At the DFT-PBE level, an atomically thin sheet of WMoTeSe3 (remark: doubtful: it includes the strain energy of another functional's geometry) shows an energy of mixing from WMoTe4 and WMoSe4 as such sheets of 9.390 meV/atom.